First-principles data

r2SCAN ΔSCF on r2SCAN+rVV10 geometries gives a surface Ti atom (bonded to H and 8 Si; level with the adsorbate-free surface's top heavy atom) beside intact adsorbed SiH3(NiPr2) on clean (001) face of TiSi2 in the C54 structure (coverage 0.64 per nm²) (remark: its lab check passed, but had no case like this; the thin slab distorts; the surface is metastable, as it has a lower form; its calibration, in a metal, may not carry over; a bond of the surface opens) a Ti 2p3/2 BE (vs. EF, one-point calibration to experiment) of 453.81 eV. r2SCAN ΔSCF on r2SCAN+rVV10 geometries gives a surface Ti atom (bonded to 5 N, and to Br of the adsorbate; 0.1 Å above the adsorbate-free surface's top heavy atom; one of 2 alike) beside reacted Br2 (split into 2 × Br (on Ti)) on clean (100) surface of TiN (coverage 0.86 per nm²) (remark: its lab check passed, but had no case like this; its calibration, in a metal, may not carry over; other products may be lower) a Ti 2p3/2 BE (vs. EF, one-point calibration to experiment) of 455.22 eV. r2SCAN ΔSCF on r2SCAN+rVV10 geometries predicts that a surface Ti atom (bonded to 4 O, and to O of the adsorbate; 1.5 Å below the adsorbate-free surface's top heavy atom) beside reacted butanal (turned into C4H9O2 (with OH from the slab, on Ti)) on hydroxylated anatase TiO2(001) at a terminal OH coverage of 4.7 nm⁻² (coverage 0.78 per nm²) (remark: the real surface's full reconstruction is left out; its calibration, in a metal, may not carry over; other products may be lower; less sure for a transition metal in a compound) has a binding energy Eb of the titanium 2p3/2 level with respect to the vacuum level of the surface without adsorbates (calibrated to one measured line) of 463.13 eV. PBEsol ΔSCF on r2SCAN+rVV10 geometries gives a Ti atom (in Cl3Ti; bonded to 3 Cl, and to S of the surface) of the adsorbed product of the step S-H* + TiCl4 → S-TiCl3* + HCl on sphalerite-type ZnS(110) with one H2S for each top-layer Zn, one third of them dissociated into SH and H (coverage 0.82 per nm²) (remark: its lab check passed, but had no case like this; the surface is metastable, as it has a lower form; its calibration, in a metal, may not carry over; the product may have lower forms; less sure, as electrons probably drifted into a level that the hole pulls down; less sure for a transition metal in a compound) a binding energy Eb of the titanium 2p3/2 level with respect to the vacuum level of the surface without adsorbates (calibrated to one measured line) of 461.33 eV. PBEsol ΔSCF on r2SCAN+rVV10 geometries gives a Ti atom (in a molecule with no bond to the surface; bonded to 4 Br) of intact adsorbed TiBr4 on am-SiO2 with a surface OH concentration of 4.1 per nm² (coverage 0.69 per nm²) (remark: its lab check passed, but had no case like this; one small patch, and a learned potential made the glass; the surface is metastable, as it has a lower form; its calibration, in a metal, may not carry over; less sure for a transition metal in a compound) a binding energy Eb of the titanium 2p3/2 level with respect to the vacuum level of the surface without adsorbates (calibrated to one measured line) of 463.05 eV. PBEsol ΔSCF on r2SCAN+rVV10 geometries gives a Ti atom (bonded to 4 Cl, and to N and 2 Ta of the surface) of intact adsorbed TiCl4 on clean cubic TaN(100) in a distorted geometry (coverage 0.65 per nm²) (remark: its lab check passed, but had no case like this; the thin slab distorts; the surface is metastable, as it has a lower form; the slab is probably too thin, so it may be 0.4 eV off; its calibration, in a metal, may not carry over; less sure for a transition metal in a compound) a Ti 2p3/2 BE (vs. EF, one-point calibration to experiment) of 454.51 eV. PBEsol ΔSCF on r2SCAN+rVV10 geometries gives a Ti atom (in Cl3Ti; bonded to 3 Cl, and to 3 Pt of the surface) of the adsorbed product of the step TiCl4 → TiCl3* + Cl* on bare Pt(111) (coverage 0.94 per nm²) (remark: its lab check passed, but had no case like this; the program warned about the relaxation's electronic state; its calibration, in a metal, may not carry over; the product may have lower forms; less sure for a transition metal in a compound) a Ti 2p3/2 BE (vs. EF, one-point calibration to experiment) of 455.34 eV. LAK ΔSCF on r2SCAN geometries predicts that a Ti atom (bonded to 1 H at 1.97 Å, 1 C at 2.16 Å, 1 O at 2.29 Å and 3 Al at 2.64 to 3.20 Å; bonded to the added H; in the electrode's outer plane) at interstitial H (0.9 Å outside the electrode's outer plane) in a stack of HfO2 (amorphous) contacted on both sides by Ti3AlC(001) (remark: atoms' shifts narrowly missed their lab check; one small model of the interface; the stack's own moments are left out) has a Fermi-level-referenced Ti 2p3/2 binding energy (calibrated with one measured line) of 454.35 eV and an EB(Ti 2p) − mean EB(Ti 2p, defect-free electrode interior) of 0.18 eV. r2SCAN ΔSCF predicts that a Ti atom (bonded to 5 N at 2.07 to 2.16 Å; 2.2 Å from the defect's centre; 4.3 Å into the electrode from the electrode's other outer plane) at an N vacancy (4.3 Å into the electrode from the electrode's outer plane) in a stack of monoclinic ZrO2(010) slab contacted on both sides by TiN(001), with a surplus of 5.5 O atoms nm⁻² (remark: atoms' shifts narrowly missed their lab check; one small model of the interface) has a Fermi-level-referenced Ti 2p3/2 binding energy (calibrated with one measured line) of 454.80 eV and an EB(Ti 2p) − mean EB(Ti 2p, defect-free electrode interior) of -0.24 eV. r2SCAN ΔSCF on r2SCAN+rVV10 geometries gives a Ti atom (in Cl3Ti; bonded to 3 Cl, and to O of the surface) of the adsorbed product of the step O-H* + TiCl4 → O-TiCl3* + HCl on Ge(100)-(2×1), with one OH and one H on each dimer, and every OH on the same side of the row (coverage 0.78 per nm²) (remark: its lab check passed, but had no case like this; its calibration, in a metal, may not carry over; the product may have lower forms; less sure, as electrons probably drifted into a level that the hole pulls down; less sure for a transition metal in a compound) a binding energy Eb of the titanium 2p3/2 level with respect to the vacuum level of the surface without adsorbates (calibrated to one measured line) of 461.88 eV. RPBE ΔSCF on r2SCAN+rVV10 geometries predicts that a Ti atom (bonded to 4 O, and to Co of the surface) of intact adsorbed Ti(OMe)4 on pristine CoSi2(111) terminated by a complete Si–Co–Si triple layer (coverage 0.91 per nm²) (remark: its lab check passed, but had no case like this; its calibration, in a metal, may not carry over; less sure for a transition metal in a compound) has a Ti 2p3/2 BE (vs. EF, one-point calibration to experiment) of 455.77 eV. r2SCAN ΔSCF on r2SCAN+rVV10 geometries predicts that a surface Ti atom (bonded to 9 Ti, and to Cl and Hf of the adsorbate; 0.1 Å above the adsorbate-free surface's top heavy atom; one of 4 alike) beside reacted HfCl4 (split into Cl2Hf (on Ti) and 2 × Cl (on Ti)) on bare (0001)-oriented titanium surface (coverage 0.84 per nm²) (remark: its lab check passed, but had no case like this; other products may be lower) has a Ti 2p3/2 BE (vs. EF, one-point calibration to experiment) of 453.72 eV, a ΔBE(Ti 2p3/2) vs. the substrate peak of 0.00 eV, an initial-state contribution to the Ti 2p3/2 core-level shift relative to the substrate peak of 0.11 eV and a final-state component of the Ti 2p3/2 CLS (referenced to the substrate line) of -0.11 eV. LAK ΔSCF on r2SCAN geometries gives a Ti atom (bonded to 3 N at 2.01 to 2.10 Å and 2 O at 2.02 to 2.19 Å; 2.0 Å from the defect's centre; in the electrode's outer plane) at an O vacancy (0.9 Å outside the electrode's outer plane) in a stack of metal-insulator-metal stack of monoclinic (001) HfO2 with (111) TiN electrodes (remark: atoms' shifts narrowly missed their lab check; one small model of the interface) a Fermi-level-referenced Ti 2p3/2 binding energy (calibrated with one measured line) of 454.58 eV and an EB(Ti 2p) − mean EB(Ti 2p, defect-free electrode interior) of -0.50 eV. r2SCAN ΔSCF on r2SCAN+rVV10 geometries gives a Ti atom (in C4H13N2OTi; bonded to O and 2 N, and to 2 O of the surface) of the adsorbed product of the step O-Ti(NMe2)3* + H2O → O-Ti(NMe2)2(OH)* + HNMe2 (earlier: Ti(NMe2)4 binds at O-H and loses NMe2 as HNMe2) on amorphous Ta2O5 with 4.7 OH per nm² (coverage 0.79 per nm²) (remark: its lab check passed, but had no case like this; one small patch, and a learned potential made the glass; the surface is metastable, as it has a lower form; its calibration, in a metal, may not carry over; the product may have lower forms; less sure for a transition metal in a compound) a binding energy Eb of the titanium 2p3/2 level with respect to the vacuum level of the surface without adsorbates (calibrated to one measured line) of 461.58 eV.